At the GGA-PBEsol level, rhombohedral LaAlO3 (+3.6% shear deformation between [1-100] and [11-20]) (remark: doubtful) shows a mh* (harmonic average over directions) of 1.464 m_0.
At the GGA-PBEsol level, CaO6I2 in No. 15 (remark: doubtful) shows a mh* (harmonic average over directions) of 1.958 m_0.
According to N12, CFN in No. 107 (remark: doubtful) has a mh* (harmonic average over directions) of 5.101 m_0.
At the r2SCAN+rVV10 level, In2ZrCl6 in No. 162 shows a mh* (harmonic average over directions) of 0.614 m_0.
According to DFT-LDA, Mg4Zn3CdSe8 in No. 5 has a mh* (harmonic average over directions) of 0.348 m_0.
According to HSE, FrAgSnCl2F4 in No. 5 (+1.6% biaxial strain parallel to (001)) (remark: doubtful) has a mh* (harmonic average over directions) of 5.777 m_0.
According to mBJ, CsIO3 in No. 160 (-0.8% biaxial strain parallel to (0001)) has a mh* (harmonic average over directions) of 1.095 m_0.
At the GGA-PBEsol level, Ni2SiO4 spinel (remark: doubtful) shows a mh* (harmonic average over directions) of 1.455 m_0.
At the mBEEF level, alpha-UCdO4 (+1.5% biaxial strain parallel to (0001)) shows a mh* (harmonic average over directions) of 1.633 m_0, an E_strain of 3.132 meV/atom and an average in-plane stress (σxx + σyy)/2 (tensile > 0) of 2.631 GPa.
According to r²SCAN, Mg5TeSe4 in Immm has a mh* (harmonic average over directions) of 0.453 m_0.
At the PBEsol+D3 level, In2Al4PSb5 in No. 8 shows a mh* (harmonic average over directions) of 0.136 m_0.
According to GGA-PBEsol, SnO2 in No. 40 (remark: doubtful) has a mh* (harmonic average over directions) of 7.119 m_0.
At the r2SCAN+rVV10 level, ordered SnTe0.125Se0.875 in No. 8 shows a mh* (harmonic average over directions) of 0.374 m_0.
According to HSE06+D3, ZrP2O6H2 in No. 164 (-1.6% biaxial strain parallel to (0001)) (remark: doubtful) has a mh* (harmonic average over directions) of 1.797 m_0.
At the SG4 level, YBO2Se in Cmc21 (+1.2% uniaxial strain along [010]) (remark: doubtful) shows a mh* (harmonic average over directions) of 0.670 m_0.
At the GGA-PBEsol level, PbZrO3 in No. 167 (+1.5% shear deformation between [1-100] and [0001]) shows a mh* (harmonic average over directions) of 0.725 m_0, a median photon energy hν for optical transitions of 5.935 eV, an E_strain of -0.127 meV/atom and a tangential stress of 0.341 GPa.
At the HSE06+D3 level, AsCl5 in No. 12 (at 2 gigapascals) (remark: doubtful) shows a mh* (harmonic average over directions) of 1.443 m_0.
According to r²SCAN, LiAlPb2O6 in P-31m (remark: doubtful) has a mh* (harmonic average over directions) of 1.156 m_0.
At the r²SCAN level, InTlF6 in No. 148 (constrained to the BiTlF6 lattice) (remark: doubtful) shows a mh* (harmonic average over directions) of 1.695 m_0.
At the mBJ level, CaBi2O6 in No. 162 (+0.5% biaxial strain parallel to (10-10)) shows a mh* (harmonic average over directions) of 5.247 m_0.
According to HSE, LiGeN in No. 62 (remark: doubtful) has a mh* (harmonic average over directions) of 1.366 m_0.
At the HLE17 level, thortveitite (Sc2Si2O7) in C2/m (remark: doubtful) shows a mh* (harmonic average over directions) of 3.987 m_0.
According to TASK, LiPbBr3 in No. 221 has a mh* (harmonic average over directions) of 0.176 m_0.
At the r2SCAN+D3(BJ) level, Sc2Te3 in No. 42 shows a mh* (harmonic average over directions) of 0.335 m_0.